We ran r2SCAN+D3(BJ)-ATM on Sc2MgSe4 (R3m) and found that its static dielectric constant is 17.8.

We ran r2SCAN+rVV10 on indium zirconium fluoride (In2ZrF6) (P-3m1, trigonal) (remark: doubtful) and found that its lattice constant c is 4.894 Å.